Calculated properties

Compound & Symmetry & Case & lab value & Functional & Result \\
\hline
BeCdHgZnS$_4$ & Pm, monoclinic & - & - & GGA-PBEsol & bulk modulus 72 GPa \\
YMgNS & R-3m & - & - & HSE06+D3(BJ) & volume 17.2 Å³/atom \\
Mo$_3$Pt & P2/m, monoclinic & - & Mo3Pt (A15, Pm-3n): band gap 0 eV (a metal, no gap) & HSE12s & calculated band gap 0.00 eV \\
Ba2MgTe2Cl2 & I4/mmm & - & - & BLYP & hole mass (harmonic mean over directions) 0.522 m_e; elastic constant C11 40.65 GPa; elastic constant C12 12.39 GPa; elastic constant C13 16.70 GPa; elastic constant C33 36.07 GPa \\
AgCuSb & F$\bar{4}$3m, cubic & - & - & r²SCAN & volume 20.4 Å³/atom \\
LiNbO3 & P4mm & - & LiNbO3 (R3c): band gap 3.9 eV & rSCAN & calculated band gap 2.43 eV \\
ZrSn$_2$S$_4$Se$_2$ & Cm, monoclinic & biaxial ε$_∥$ = +0.75%, (010) plane & - & LDA & energy relative to the unstrained cell 0.608 meV/atom; mean in-plane stress, positive in tension 0.548 GPa \\
Au$_3$Cu & P6$_3$/mmc, hexagonal & - & - & GGA-PBEsol & density of states within about 0.2 eV of the Fermi level 0.285 states/eV per atom \\